DFT results

The neutral Vac_Al defect (next to 4 P) in In3Al3P5Sb in Cm (36-atom supercell, elemental reference states) was studied in HSE06 hybrid DFT (remark: doubtful: it includes the strain energy of another functional's geometry), where its defect formation enthalpy ΔHf equals 5.72 eV.
Within DFT-LDA, a neutral B interstitial in TaCuGe2 in P4/nmm (32-atom cell, from the pure elements) (remark: doubtful: it includes the strain energy of another functional's geometry) is found to have a defect formation enthalpy ΔHf of 2.10 eV.
A neutral Y-on-Ca antisite in CaYSe2F in P4/nmm (30-atom cell, from the pure elements) was studied in DFT (PBEsol), where its defect formation enthalpy ΔHf equals -1.24 eV.
Within SevenNet-0 (machine-learned potential), the neutral Vac_In defect (next to 3 As and 1 P) in In2Ga3P4As in Cm (30-atom supercell, elemental reference states) is found to have a defect formation enthalpy ΔHf of 1.42 eV.
The neutral Vac_Co defect in TiWCoPt in Pmmm (32-atom supercell, elemental reference states) was studied in HSE06 hybrid DFT (remark: doubtful: it includes the strain energy of another functional's geometry), where its defect formation enthalpy ΔHf equals 1.92 eV.
Within MACE-MPA-0 (machine-learned potential), the neutral Vac_Cu defect (site 1 of 2) in K2Cu3Se4O12 in P-1 (42-atom supercell, elemental reference states) is found to have a defect formation enthalpy ΔHf of 1.62 eV.
Within r2SCAN meta-GGA, the neutral Vac_As defect in Na4BaAs2 in R-3m (28-atom supercell, elemental reference states) is found to have a defect formation enthalpy ΔHf of 3.71 eV.
Within PET-MAD-S 1.6 (machine-learned potential), the neutral Vac_Al defect (5-fold site) in La2Zn4Al3Si in P-4m2 (40-atom supercell, elemental reference states) is found to have a defect formation enthalpy ΔHf of 0.90 eV.